Calculated properties

CsHF2 [C2/m] by rev-vdW-DF2 (remark: doubtful) → reciprocal of the direction-averaged inverse hole effective mass 3.479 m_0